According to EAM (force field), Ag2CuAl2 (R3m, #160) has a shear modulus (Hill average) of 33.59 GPa, a Young's modulus (Hill average) of 91.03 GPa, an elastic constant C11 of 163.0 GPa, an elastic constant C12 of 85.47 GPa, an elastic constant C13 of 73.52 GPa and an elastic constant C33 of 153.4 GPa.
At the DFT-PBEsol level, the (100) MgTiZn surface (P4/nmm, #129) (7.9 Å film) shows a work function of 3.60 eV.
According to hybrid DFT (HSE06), a neutral In vacancy (site 2 of 8) in In8N5P3 (Pm) (32-atom cell, from the pure elements) (remark: doubtful: it includes the strain energy of another functional's geometry) has a formation energy of 3.27 eV.
According to DFT (r2SCAN), As at the Si position in MgLaPdSi2 (I-4m2, #119) (1 in 10) has a substitution energy of -0.72 eV.
At the LDA+U level, MgFeBi2O6 (R3, #146) shows a density of states within about 0.4 eV of the Fermi level of 0.318 states/eV per atom, a spin polarisation near the Fermi level of 75.35 % and a largest spin moment on one atom of 3.710 μB.
According to hybrid DFT (HSE06), the (100) surface plane of Co3B (tricobalt boride) (Pnma, #62) (7.6 Å film) has a work function of 4.13 eV.
At the HSEsol level, the (010) ErSeO3Cl surface (Pnma, #62) (6.9 Å film) shows an ionization energy of 8.28 eV.
At the hybrid DFT (HSE06) level, a neutral Mn-on-Al antisite in YMn2Al2C (P4/mmm, #123) (24-atom cell) shows a density of states within about 0.4 eV of the Fermi level of 0.344 states/eV per atom, a spin polarisation near the Fermi level of -12.51 %, a net spin moment of the cell of 16.75 μB and a largest spin moment on one atom of 4.003 μB.
According to rev-vdW-DF2, ZrHf2Se3S3 (Cm, #8) has a computed band gap of 0.54 eV.
At the DFT (r2SCAN) level, Pd at the Pt position in BaPtGe3 (I4mm, #107) (1 in 5) shows a density of states within about 0.4 eV of the Fermi level of 0.328 states/eV per atom.
At the hybrid DFT (HSE06) level, the neutral Cu interstitial in CdZn6S7 (C2, #5) (28-atom cell) shows a computed widest gap near the Fermi level of 2.616 eV and a computed gap between filled and empty levels of 0.000 eV.
According to DFT-PBEsol, TaPt2Se3Te3 (Cm, #8) has a density of states within about 0.2 eV of the Fermi level of 0.511 states/eV per atom, a shear modulus (Hill average) of 19.06 GPa, a Young's modulus (Hill average) of 47.85 GPa, a Poisson's ratio (Hill average) of 0.255, a longitudinal speed of sound in a polycrystal of 2.535 km/s and a transverse speed of sound in a polycrystal of 1.454 km/s.